1. BN [F-43m], Co on B's site, neutral, 2 unpaired electrons, 1e20 defects/cm³: PBEsol (partly with r2SCAN force constants) + T-matrix and Boltzmann transport (remark: the same calculation in r2SCAN missed its lab check; leaves out scattering by the defect's spin or reorientation; rough, as its electronic state depends on the k-points; the force constants are rough; sensitive to a small gap between the defect's levels) lattice thermal conductivity at 300 K (free paths limited by boundaries to 20 nm) 55.7 W/(m K), lattice thermal conductivity at 300 K (free paths limited by boundaries to 100 nm) 127 W/(m K), lattice thermal conductivity at 300 K (free paths limited by boundaries to 1000 nm) 203 W/(m K)
2. zinc-blende SiC, Cu dopant on a C site (Cu_{C}), 1 × 10²⁰ cm⁻³ defects in the +2 charge state, 1 unpaired electron each, excluding scattering by free carriers: PBEsol (partly with r2SCAN force constants) + T-matrix and Boltzmann transport (remark: the same calculation in r2SCAN missed its lab check on dopants that give free carriers; leaves out scattering by the defect's spin or reorientation; may not be converged in the phonon mesh; rough, as its electronic state depends on the k-points; sensitive to a small gap between the defect's levels) lattice thermal conductivity at 300 K (with only the defect's mass change) 238 W/(m K)
3. corundum (Al2O3), substitutional Bi impurity at the Al site, q = +2, without phonon-carrier scattering, orientational average: PBEsol (partly with r2SCAN force constants) + T-matrix and Boltzmann transport (remark: the same calculation in r2SCAN missed its lab check on dopants that give free carriers; the defect's scattering is probably a little low; may not be converged in the phonon mesh) lattice thermal conductivity at 300 K (1e17 defects/cm³) 36.4 W/(m K), lattice thermal conductivity at 300 K (1e18 defects/cm³) 36.0 W/(m K), lattice thermal conductivity at 300 K (1e19 defects/cm³) 33.2 W/(m K), lattice thermal conductivity at 300 K (1e20 defects/cm³) 23.3 W/(m K), lattice thermal conductivity at 300 K (1e21 defects/cm³) 9.26 W/(m K)
4. Ga1 In1 O4 Zn1 [R3m], Ir dopant on a Zn site (Ir_{Zn}), orientationally averaged, ordered configuration, 1×10²⁰ cm⁻³ defects in the +3 charge state, without scattering by free carriers: PBEsol (partly with r2SCAN force constants) + T-matrix and Boltzmann transport (remark: the same calculation in r2SCAN missed its lab check on dopants that give free carriers; the defect's scattering is probably a little low; the real, disordered material conducts heat much less well) lattice thermal conductivity at 300 K (with only the defect's force-constant change) 16.6 W/(m K)
5. cubic BAs [F-43m], interstitial Fe, charge +1, 3 unpaired electrons, no free-carrier scattering, 1e20 defects/cm³: PBEsol (partly with r2SCAN force constants) + T-matrix and Boltzmann transport (remark: the same calculation in r2SCAN missed its lab check on dopants that give free carriers; leaves out scattering by the defect's spin or reorientation; rough, as its electronic state depends on the k-points; sensitive to a small gap between the defect's levels) lattice thermal conductivity at 300 K (free paths limited by boundaries to 20 nm) 16.6 W/(m K), lattice thermal conductivity at 300 K (free paths limited by boundaries to 100 nm) 38.4 W/(m K), lattice thermal conductivity at 300 K (free paths limited by boundaries to 1000 nm) 69.8 W/(m K)
6. Te1 Zn1, P dopant on a Zn site (P_{Zn}), +1 charge state, excluding phonon scattering by free carriers: PBEsol (partly with r2SCAN force constants) + T-matrix and Boltzmann transport (remark: the same calculation in r2SCAN missed its lab check on dopants that give free carriers; the defect's scattering is probably a little low; from a small supercell, whose images affect the defect strongly) lattice thermal conductivity at 300 K (1e17 defects/cm³) 21.4 W/(m K), lattice thermal conductivity at 300 K (1e18 defects/cm³) 19.9 W/(m K), lattice thermal conductivity at 300 K (1e19 defects/cm³) 14.2 W/(m K), lattice thermal conductivity at 300 K (1e20 defects/cm³) 7.58 W/(m K), lattice thermal conductivity at 300 K (1e21 defects/cm³) 2.98 W/(m K)
7. diamond-cubic Ge [Fd-3m], Cr on Ge's site, neutral, 2 unpaired electrons, 1e20 defects/cm³: HSE06 (partly with r2SCAN force constants) + T-matrix and Boltzmann transport (remark: the same calculation in r2SCAN missed its lab check; leaves out scattering by the defect's spin or reorientation; from a small supercell, whose images affect the defect strongly) lattice thermal conductivity at 300 K (with only the defect's mass change) 64.7 W/(m K), lattice thermal conductivity at 300 K (with only the defect's force-constant change) 37.8 W/(m K)
8. O1 Zn1, Au dopant on a Zn site (Au_{Zn}), q = +1, Au displaced from the lattice site, without electron-phonon scattering, isotropic average: r2SCAN + T-matrix and Boltzmann transport (remark: this method missed its lab check on dopants that give free carriers; the defect's scattering is probably a little low; sensitive to a small gap between the defect's levels) lattice thermal conductivity at 300 K (1e17 defects/cm³) 48.0 W/(m K), lattice thermal conductivity at 300 K (1e18 defects/cm³) 47.2 W/(m K), lattice thermal conductivity at 300 K (1e19 defects/cm³) 41.8 W/(m K), lattice thermal conductivity at 300 K (1e20 defects/cm³) 26.1 W/(m K), lattice thermal conductivity at 300 K (1e21 defects/cm³) 9.57 W/(m K)
9. monoclinic ZrO₂ [P2₁/c], C dopant on an O site (C_{O}), 3-fold O site, q = -2, 1e20 cm⁻³ defects, no phonon-carrier scattering, a < b < c setting: HSE06 (partly with r2SCAN force constants) + T-matrix and Boltzmann transport (remark: the same calculation in r2SCAN missed its lab check on dopants that give free carriers; the defect's scattering is probably a little low; the host's anharmonic force constants fit less well than usual) lattice thermal conductivity at 300 K (along a) 9.27 W/(m K), lattice thermal conductivity at 300 K (along b) 10.1 W/(m K), lattice thermal conductivity at 300 K (perpendicular to a and b) 8.06 W/(m K)
10. In1 N1, Mo dopant on an In site (Mo_{In}), +3 charge state, excluding phonon scattering by free carriers, isotropic average: r2SCAN + T-matrix and Boltzmann transport (remark: this method missed its lab check on dopants that give free carriers; the defect's scattering is probably a little low; the change in the bonds probably reaches beyond the atoms calculated) lattice thermal conductivity at 300 K (1e17 defects/cm³) 117 W/(m K), lattice thermal conductivity at 300 K (1e18 defects/cm³) 115 W/(m K), lattice thermal conductivity at 300 K (1e19 defects/cm³) 95.9 W/(m K), lattice thermal conductivity at 300 K (1e20 defects/cm³) 52.8 W/(m K), lattice thermal conductivity at 300 K (1e21 defects/cm³) 20.5 W/(m K)
11. cubic In₂O₃, La dopant on an In site (La_{In}), indium site of C2 point symmetry, charge q = +2, scattering from mobile carriers omitted, [defect] = 1 × 10²⁶ m⁻³: HSE06 (partly with r2SCAN force constants) + T-matrix and Boltzmann transport (remark: the same calculation in r2SCAN missed its lab check on dopants that give free carriers; the defect's scattering is probably a little low) lattice thermal conductivity at 300 K (with only the defect's force-constant change) 8.64 W/(m K)
12. β-Ga₂O₃, C interstitial (Cᵢ), q = +4, defect density 1×10²⁰ cm⁻³, without phonon-carrier scattering, orientational average: PBEsol (partly with r2SCAN force constants) + T-matrix and Boltzmann transport (remark: the same calculation in r2SCAN missed its lab check on dopants that give free carriers; the defect's scattering is probably a little low; rough, as a distortion around the defect is nearly unstable) lattice thermal conductivity at 300 K (with only the defect's force-constant change, as if it had no mass) 8.76 W/(m K)